Simulation summary

According to transition-state theory on rev-vdW-DF2//r²SCAN+rVV10, the reaction HCOOH → O2CH* + H* (by O-H scission) on amorphous HfO2 surface with an OH density of 6.7 nm⁻² (1.19 nm² surface unit cell, gas-phase pressure of 10 Pa) (remark: this method missed its lab check on sticking probabilities; one patch of a glass that a learned potential made; the saddle may be that of another motion; with estimated vibrations) has a log10(k/s⁻¹) from the adsorbed state at 250 °C of 9.8.
At the transition-state theory on HSE06-D3(BJ)//r²SCAN+rVV10 level, the reaction O-H* + HfCp(NMe2)3 → O-Hf(C5H5)(NMe2)2* + HNMe2 (HfCp(NMe2)3 = (cyclopentadienyl)tris(dimethylamido)hafnium) at a full inhibitor layer of butyltrihydroxysilane (bound by Si(nBu)(OH)3 + H* → SiC4H11O2* + H2O; 2.8 per nm²) on amorphous SiO2 surface with an OH density of 4.1 nm⁻² (1.45 nm² surface unit cell, gas-phase pressure of 10 Pa) (remark: not checked against measurements; an unconfirmed saddle; one patch of a glass that a learned potential made; the slab has a lower form; with estimated vibrations) shows a log10(k/s⁻¹) from the adsorbed state at 250 °C of -3.4.
According to transition-state theory on rev-vdW-DF2//r²SCAN+rVV10, the reaction [C2F3O2]* + MoCl5 → Cl* + [C2F3O2]MoCl4 at a full inhibitor layer of CF3COOH (bound by CF3COOH + NH2* → C2O2F3* + NH3; 3.4 per nm²) on amorphous Si3N4 with 4.3 NH2 and 4.3 NH per nm² (1.16 nm² cell, gas at 10 Pa) (remark: not checked against measurements; its edge-sharing tetrahedra may be unusually reactive; one patch of a glass that a learned potential made; the slab has a lower form; with estimated vibrations) has a log10(k/s⁻¹) from the adsorbed state at 400 °C of -3.9.